bare, unpassivated (001) surface of the C54 polymorph of TiSi2, surface Si atom (bonded to Si and 4 Ti, and to Hf of the adsorbate; level with the adsorbate-free surface's top heavy atom; one of 2 alike) beside intact adsorbed Hf(NEtMe)4, adsorbed at a surface density of 0.64 × 10¹⁴ per cm²
functional: r2SCAN on r2SCAN+rVV10 geometries
remark: the thin slab distorts; the surface is metastable, as it has a lower form
Bader charge of Si (ground state): -0.75 e
Bader charge of Si (with the core hole, counting its charge): -1.20 e
range of the initial-state Si 2p3/2 shifts over the like atoms (highest less lowest): 0.13 eV

α-cristobalite SiO2(101) surface with a single-silanol density of 4.9 nm⁻², reaction O-SiMe3* + Ti(OiPr)4 → O-Ti(OiPr)3* + SiMe3(OiPr) (inhibitor's displacement; following O-H* + SiMe3(NMe2) → O-SiMe3* + HNMe2; the grafted Si is bonded to one O of the surface), A = 1.63 nm² per surface cell
functional: r2SCAN+rVV10
Ti-O distance at the transition state (a bond that the reaction forms): 3.39 Å
Si-O distance at the transition state (a bond that the reaction forms): 1.78 Å
Si-O distance at the transition state (a bond that the reaction breaks): 2.36 Å
Ti-O distance at the transition state (a bond that the reaction breaks): 2.00 Å
lower bound on the transition state's imaginary frequency: 92 cm-1

Fe_i in amorphous Si3N4, charge state +1, ground-state site in each structural model, averaged over models
functional: DFT (r2SCAN)
remark: this method missed its lab check; a learned potential made the glass; the guest binds to a flaw of the glass in some cells
distance from Fe to its nearest atom: 2.00 Å

CO adsorbed on Al-terminated Ni2Al3(10-11)
functional: rev-vdW-DF2
shortest bond from adsorbate C to surface Al: 1.94 Å
shortest bond from adsorbate O to surface Al: 1.91 Å
C-O bond length within the adsorbate: 1.48 Å